Simulation summary

Calculations on the Si–Te complex (Si_Al–Te_As) in cubic aluminum arsenide (charge 0, C3v symmetry) with RPBE at r2SCAN's lattice yield a mean distance from Si to 3 As neighbours (for the defect's Si, 64-site cell, one k-point) of 2.416 Å.